Calculated properties

Crystal; Space group; System; Functional; Remark; Result
wurtzite gallium(III) nitride; -; cadmium replacing gallium (Cd_Ga), charge -1, no free-carrier scattering, averaged over directions; r²SCAN + T-matrix and Boltzmann transport; "this method missed its lab check on dopants that give free carriers; the defect's scattering is probably a little low"; "k_L (300 K, defect conc. 1e17 cm⁻³) 240 W/m·K; κ_L at 300 K with 1 × 10¹⁸ defects/cm³ 235 W/m·K; k_L (300 K, defect conc. 1e19 cm⁻³) 205 W/m·K; κ_L at 300 K with 1 × 10²⁰ defects/cm³ 121 W/m·K; κ_L at 300 K with 1 × 10²¹ defects/cm³ 47.6 W/m·K"
rocksalt titanium mononitride; -; migration of the Zn_Ti–Va_Ti pair, path: the lowest for long-range travel; DFT (r2SCAN); "a rival form or path lies close; not checked against measurements"; "migration volume ΔV_m = ∂E_m/∂P 6.7 Å3; lowest slope of migration energy vs. tensile biaxial strain in the (001) plane among hop orientations -227 meV/%; biaxial strain sensitivity of the activation energy for migration, (001) plane, tension positive, signed maximum over orientations -179 meV/%; minimum strain derivative of the migration barrier over orientations, uniaxial stress along [100] (tensile strain positive) -93 meV/%; upper limit over orientations of the slope of hopping barrier versus tensile strain, uniaxial loading along [100] -54 meV/%"
clean Ru(0001); -; "MoCl5 adsorbed on a full inhibitor layer of pyridine (bound by pyridine → pyridine*; 2.5 per nm²), less one molecule per cell,, 1.57 nm² cell"; r²SCAN+rVV10; -; "nearest-neighbor distance from the molecule's Cl to surface Ru 2.41 Å; nearest-neighbor distance from the molecule's Mo to surface Ru 2.51 Å; Δz of the precursor's Mo from the undisturbed layer's top heavy atom, positive above it 0.0 Å; net Bader charge of the adsorbed molecule -1.29 e"
reaction CH2C* → CH2* + C* on the Si-terminated tetragonal WSi2(112) surface; -; -; optB88-vdW//rev-vdW-DF2; "not checked against measurements; the surface itself rearranges"; reaction energy with each species adsorbed separately 0.56 eV
c-[CH(O)CHCHCHCHCHCHCH]* + O* → c-[C(O)CHCHCHCHCHCHCH]* + OH* on Cu(111); -; -; optB88-vdW//rev-vdW-DF2; the same calculation in rev-vdW-DF2 missed its lab check; transition-state energy relative to the separately adsorbed reactants 0.91 eV
gas-phase reaction SiHBr3 → SiBr2 + HBr; -; -; ωB97M(2)//PBE0-D3(BJ); the same calculation in ωB97M-V missed its lab check on main-group barriers; one-step enthalpy of activation, 298 K 264.4 kJ mol⁻¹
clean Mo(110); -; "reaction MoCl5 → MoCl4* + Cl* at a full inhibitor layer of aniline (bound by aniline → C6H6N* + ½ H2; 2.6 per nm²), less one molecule per cell,, 1.54 nm² cell, gas at 10 Pa"; transition-state theory on optB88-vdW//r²SCAN+rVV10; "not checked against measurements; an upper limit; with estimated vibrations"; log10 of the reactive sticking probability at 400 °C 0.0
2H-WSe2; P63/mmc; interstitial Na; DD-RSH-CAM + a hydrogenic model with r²SCAN's band mass; "a lower state may be missing; this method missed its lab check"; "(+/0) defect level above the top of the valence band 1.45 eV; (+/0) defect level below the bottom of the conduction band 0.06 eV"
polar orthorhombic (Pca21) HfO2 with Lu on 12.5% of the cation sites and Ta on 12.5% of the cation sites; -; stress-free, one quasi-random Hf24Lu4Ta4O64 cell; DFT-PBEsol; not checked against measurements; average high-frequency dielectric constant ε_∞ 5.22
gaseous Si(NMe2)3(OiPr); -; name: tris(dimethylamino)(isopropoxy)silane; ωB97M-V//ωB97X-D3(BJ); -; E(cation, optimized) − E(cation, neutral geometry) -0.61 eV
gaseous AlH3(thf); -; name: trihydrido(tetrahydrofuran)aluminium; ωB97M-V//ωB97X-D3(BJ); not checked against measurements; "vertical ionization energy 9.76 eV; adiabatic ionisation energy 8.44 eV"
amorphous HfO2 on an amorphous InGaZnO4 substrate; -; "O atom (bonded to 1 H at 0.97 Å and 2 In at 2.11 to 2.14 Å; bonded to the added H; 5.0 Å into the amorphous InGaZnO4 from the interface) at interstitial H (charge +1; 5.8 Å into the amorphous InGaZnO4 from the interface) in a stack"; HSE06 ΔSCF; "atoms' shifts narrowly missed their lab check; one small model of the interface; includes a wider rearrangement of the stack"; ΔE_B(O 1s) referenced to the average line position inside the a-InGaZnO4 layer without the defect 1.19 eV